Simulation summary

| crystal | space group | case | method | E_strain [meV per atom] | mean biaxial stress (tension positive) [GPa] |
|---|---|---|---|---|---|
| Na2AuCoO4 | Pm | +2% biaxial strain in the (100) plane, other dimensions held | CHGNet 0.3.0 (machine-learned potential) | 2.174 | 1.144 |